First-principles data

r2SCAN meta-GGA predicts that KIrSi in P4/nmm (remark: relaxed again to a c axis 13% longer than its try's) has an electron-phonon resistivity at 300 K of 31 μΩ cm. DFT (PBEsol) predicts that Zr$_{2}$ScN$_{2}$ in Immm has an electron-phonon resistivity at 300 K of 28 μΩ cm. r2SCAN meta-GGA gives PdNiTe in Pnma an electron-phonon resistivity at 300 K of 28 μΩ cm. r2SCAN meta-GGA gives Sn$_{4}$Cu$_{4}$Pr$_{3}$ in Immm an electron-phonon resistivity at 300 K of 26 μΩ cm. r2SCAN meta-GGA predicts that SnInAg$_{5}$ in P2$_{1}$/m has an electron-phonon resistivity at 300 K of 11 μΩ cm. DFT (PBEsol) predicts that Ta$_{5}$SeS in I4mm has an electron-phonon resistivity at 300 K of 29 μΩ cm. r2SCAN meta-GGA gives In$_{3}$Cd$_{3}$Sc$_{2}$ in Pmmm an electron-phonon resistivity at 300 K of 13 μΩ cm. DFT (PBEsol) predicts that InTi$_{2}$C in P6$_{3}$/mmc has an electron-phonon resistivity at 300 K of 11 μΩ cm. In experiments on InTi2C (P63/mmc), the resistivity is 20 μΩ cm (300 K).